Simulation summary

As measured, AlAs (F-43m) has an electronic permittivity of 8.16 (300 K) and a refractive index of 2.95 (at 850 nm). PBEsol gives zinc-blende AlAs (F-43m) a mean electronic relative permittivity of 9.514, a long-wavelength refractive index (mean over directions) of 3.084 and a birefringence (extraordinary less ordinary index) of 0.000.

r2SCAN predicts that cubic LuNaCs2F6 (No. 225) has a density of 5.320 g/cm³, a mean distance to the nearest neighbour of 2.366 Å, a lattice constant a of 8.968 Å and a mean distance from the Cs site to its 12 nearest neighbours of 3.172 Å.

PBEsol gives monoclinic Fe2RuOsP8 (No. 12) (uniaxial [001] strain of +1%) a calculated smallest direct gap of 0.392 eV.

r2SCAN gives orthorhombic W2Nb2CN3 (No. 25) a density of states within about 0.2 eV of the Fermi level of 0.284 states/eV per atom.

HISS gives hexagonal AuFeSr2P2 (No. 187) (remark: not the ground state; doubtful: the run may have ended in a false, metastable or unconverged electronic or spin state) a lowest optical phonon at the zone centre (negative if imaginary) of -286.6 cm⁻¹.

mBJ predicts that orthorhombic Al3ScN4 (No. 38) has a calculated smallest direct gap of 4.606 eV.

PBEsol gives monoclinic Al3InP2Sb2 (No. 5) (keeping the InGa3P2Sb2 lattice) (remark: without LO-TO splitting) a highest zone-center phonon frequency of 430 cm-1.

HSE06 predicts that rhombohedral AlIn3ScN5 (No. 160) has a calculated smallest direct gap of 1.483 eV.

PBEsol gives InAl (Pmmn) a density of states within about 0.2 eV of the Fermi level of 0.416 states/eV per atom, a mean Fermi velocity of 11.07 10⁵ m/s, a Drude plasma energy (mean over directions) of 10.57 eV and a resistivity times mean free path, ρλ (mean over directions) of 6.494 10⁻¹⁶ Ω m².

SevenNet-0 (machine-learned potential) gives hexagonal PtTiGe (No. 187) a shear modulus (Hill average) of 28.40 GPa, a Young's modulus (Hill average) of 80.19 GPa, an elastic constant C11 of 197.4 GPa, an elastic constant C12 of 163.3 GPa, an elastic constant C13 of 121.8 GPa and an elastic constant C33 of 173.6 GPa.

PBEsol predicts that Ba2Zn2Sb2O (P63/mmc) (remark: doubtful: two programs disagree under PBEsol) has a mean electronic relative permittivity of 12.89 and a long-wavelength refractive index (mean over directions) of 3.590.

TASK predicts that CsYTeSe (R3m) has a calculated smallest direct gap of 3.461 eV.

HSE12 gives trigonal Zn2Au2LaMg (No. 164) a density of states within about 0.2 eV of the Fermi level of 0.475 states/eV per atom.

PBEsol gives MgY2Rh (P4/mmm) a lowest optical phonon at the zone centre (negative if imaginary) of 82.29 cm⁻¹, a resistivity from phonons at 300 K (in the basal plane) of 26.21 μΩ cm, a resistivity from phonons at 300 K (along c) of 46.13 μΩ cm, an electron-phonon coupling constant λ of 0.507 and an electrons' mean free path at 300 K of 4.688 nm.

SevenNet-0 (machine-learned potential) predicts that trigonal Mg2Ba2O2SeTe (No. 156) has a formation energy of -2.01 eV/atom.

HISS gives rhombohedral SnCdPb2Te4 (No. 160) (uniaxial [0001] strain of -1%) a calculated smallest direct gap of 1.166 eV, an energy relative to the unstrained cell of 0.252 meV/atom and a uniaxial stress, positive in tension of -0.228 GPa.